Within DFT (r2SCAN), BaCl4Sn (Amm2) is found to have a ρ_calc of 3.51 g cm⁻³, an energy above the lowest-energy combination of other phases of 31 meV atom⁻¹ and an atomization energy per atom of 3.76 eV per atom. Within DFT (r2SCAN), FeO2 (Ima2) is found to have an effective mass of electrons of 1.74 mₑ. In2Se2Ta (R3m) was studied in r2SCAN+rVV10, where its mean atomic volume equals 23.9 Å3/atom. InSbTeZn (Pmn21) was studied in hybrid DFT (HSE06), where its computed band-gap energy equals 1.06 eV. CsNbO3 (C2/m) was studied in DFT (r2SCAN), where its maximum zone-center phonon frequency without the nonanalytic correction equals 832 cm-1, its Raman scattering efficiency of the strongest peak in the 120–400 cm⁻¹ range equals 83.9 10⁻⁹ per cm and steradian, its total Raman dS/dΩ (non-LO modes, 120–400 cm⁻¹) equals 599.4 10⁻⁹ per cm and steradian and its Raman area ratio A_peak/A_total (strongest peak within 120–400 cm⁻¹ over full spectrum) equals 6 %. antiperovskite Ca3PbO (Pm-3m) was studied in DFT (r2SCAN), where its ΔH_f equals -1.76 eV per atom. Within r2SCAN+rVV10, HLiS (Ama2) is found to have a ΔH_f of -0.87 eV per atom. When HLiS (phase not stated) is measured, the formation enthalpy is -60.1 kcal/mol (298 K). A (11-20)-oriented surface of La4O15SrTi4 (P3c1) was studied in DFT (r2SCAN), where its surface formation energy equals 1.22 J/m².